At the HSE06 level, an O_As-O_As pair in aluminum arsenide (AlAs) (remark: the host may rearrange around O_As–O_As(0)) shows an association energy for O_As^{0} + O_As^{0} → (O_As–O_As)^{0} (> 0 is attractive) of 1.71 eV.